[r2SCAN+rVV10 with HSE06 band edges] Pd(111) [Fm-3m]/K2SO4(100) [Pnma] (remark: this method failed a lab check: a barrier's change between two metals on one substrate): n-type Schottky barrier height = 4.15 eV, p-type Schottky barrier height = 3.43 eV
[r2SCAN+rVV10 with HSE06 band edges] Ni3Si(100) [Pm-3m]/Cu2WS4(001) [I-42m] (remark: this method failed a lab check: a barrier's change between two metals on one substrate): n-type Schottky barrier height = 0.95 eV, p-type Schottky barrier height = 1.35 eV
[r2SCAN with HSE06 band edges] ErZn12/Ge(111) (remark: this method failed its lab check; 4f levels left out): n-type Schottky barrier height = 0.52 eV, p-type Schottky barrier height = 0.13 eV
[r2SCAN+rVV10 with HSE06 band edges] Pt2B(10-10) [P6_3/mmc]/NdSF(001) [P4/nmm] (remark: this method failed a lab check: a barrier's change between two metals on one substrate; 4f levels left out): n-type Schottky barrier height = -0.01 eV, p-type Schottky barrier height = 2.07 eV
[r2SCAN+rVV10 with HSE06 band edges] Cmcm NbB(010) on I4/mmm Ba2ZrS4(001) (remark: this method failed a lab check: a barrier's change between two metals on one substrate): n-type Schottky barrier height = -0.59 eV, p-type Schottky barrier height = 1.95 eV
[r2SCAN with hybrid band edges] amorphous Zr0.7Zn0.3O1.24N0.31 on 4H-SiC (remark: a learned potential made the glass; this method failed a lab check: barrier for electrons): conduction band offset (Zr0.7Zn0.3O1.24N0.31 minus 4H-SiC) = -0.022 eV
[r2SCAN+rVV10 with HSE06 band edges] Ni3Si(111) [Pm-3m]/SrHBr(001) [P4/nmm] (remark: this method failed a lab check: a barrier's change between two metals on one substrate): n-type Schottky barrier height = 1.60 eV, p-type Schottky barrier height = 3.17 eV
[r2SCAN+rVV10 with HSE06 band edges] B13C2(01-12) [R-3m]/ZnS(110) [F-43m] (remark: this method failed a lab check: a barrier's change between two metals on one substrate): n-type Schottky barrier height = 2.06 eV, p-type Schottky barrier height = 1.35 eV
[r2SCAN with HSE06 band edges] ErZn12/Si(111) (remark: this method failed its lab check; 4f levels left out): n-type Schottky barrier height = 0.46 eV, p-type Schottky barrier height = 0.66 eV
[r2SCAN+rVV10 with HSE06 band edges] P-3m1 Ag2F(01-11) on I-42d AgGaSe2(101) (remark: this method failed a lab check: a barrier's change between two metals on one substrate): n-type Schottky barrier height = 0.37 eV, p-type Schottky barrier height = 1.02 eV
[r2SCAN with HSE06 band edges] CuTe on Ge(001) (remark: this method failed its lab check): n-type Schottky barrier height = 0.33 eV, p-type Schottky barrier height = 0.32 eV
[r2SCAN with HSE06 band edges] ScNi2/4H-SiC(000-1) (remark: this method failed its lab check): n-type Schottky barrier height = 1.18 eV, p-type Schottky barrier height = 1.96 eV
[r2SCAN with HSE06 band edges] TaSi2 on O-terminated diamond(001) (remark: this method failed its lab check): n-type Schottky barrier height = 2.82 eV, p-type Schottky barrier height = 2.48 eV
[r2SCAN+rVV10 with HSE06 band edges] Pm-3m ScPd3(100) on R-3m NaTmS2(10-14) (remark: this method failed a lab check: a barrier's change between two metals on one substrate; 4f levels left out): n-type Schottky barrier height = 0.84 eV, p-type Schottky barrier height = 2.33 eV
[r2SCAN with HSE06 band edges] V3Pd on AlN(10-10) (remark: this method failed its lab check): n-type Schottky barrier height = 2.53 eV, p-type Schottky barrier height = 3.08 eV
[r2SCAN+rVV10 with HSE06 band edges] Ti3InN(111) [Pm-3m]/Si3N4(10-10) [P6_3/m] (remark: this method failed a lab check: a barrier's change between two metals on one substrate): n-type Schottky barrier height = 3.20 eV, p-type Schottky barrier height = 2.59 eV
[HSE06] interface between Pt(001) and GaAs(001) (remark: an idealized interface; the same calculation in r2SCAN failed its lab check on Si and Ge): Schottky barrier height for electrons, φBn = 0.84 eV, SBH for holes = 0.51 eV
[r2SCAN with HSE06 band edges] Ta2Si/Si(111), with Mo segregated at the interface (remark: this method failed its lab check): n-type Schottky barrier height = 0.55 eV, p-type Schottky barrier height = 0.57 eV
[r2SCAN with HSE06 band edges] Pd3P/InGaP2(001) (remark: this method failed its lab check): n-type Schottky barrier height = 0.94 eV, p-type Schottky barrier height = 0.80 eV
[r2SCAN+rVV10 with HSE06 band edges] CuZn(110) on ThO2(111) (fluorite structure): n-type Schottky barrier height = 2.75 eV
[r2SCAN+rVV10 with HSE06 band edges] TiH2(112) [I4/mmm]/LiTaO3(11-20) [R3c] (remark: this method failed a lab check: a barrier's change between two metals on one substrate): n-type Schottky barrier height = 0.46 eV, p-type Schottky barrier height = 4.78 eV
[r2SCAN+rVV10 with HSE06 band edges] ilmenite-structured ZnTiO3(10−14)–Y(0001) interface: n-type Schottky barrier height = 0.88 eV
[r2SCAN+rVV10 with HSE06 band edges] TiB2(10-11) [P6/mmm]/Ga2O3(0001) [R-3c] (remark: this method failed a lab check: a barrier's change between two metals on one substrate): n-type Schottky barrier height = 1.22 eV, p-type Schottky barrier height = 3.42 eV
[r2SCAN+rVV10 with HSE06 band edges] Sn-ended orthorhombic perovskite-structured SrSnO3(010)–La(001) interface (remark: the interface didn't stay intact): n-type Schottky barrier height = -0.38 eV